Calculated properties

low-density a-InGaZnO4 (ρ = 4.75 g/cm³), In atom (bonded to 5 O; 3.52 Å from the defect) at an O vacancy (charge 0; the missing O was bonded to 2 In and 1 Ga; nearest metals In at 1.5 Å, Ga at 1.9 Å, Zn at 3.0 Å, In at 3.1 Å and Ga at 3.4 Å); LAK on r2SCAN geometries (remark: such values missed their lab check, which had only other elements; a learned potential made the glass; includes a lasting rearrangement of the glass); C_Q(¹¹⁵In): -256 MHz